AlCu₃Ho₃Si₂ (Cmc2₁, #36)
functional: DFT-r2SCAN
E_form: -0.6 eV atom⁻¹

Al₃In₂O₁₂Y₃ (Ia3̄d, #230)
functional: DFT-HSE06
calculated minimum direct energy gap: 5.45 eV

F₃O₃TcZn (Pmn2₁, #31)
functional: r2SCAN+rVV10
E_form: -2.0 eV atom⁻¹

FMg₁₀N₁₃P₄ (Cm, #8)
functional: r2SCAN+rVV10
B_0: 148 GPa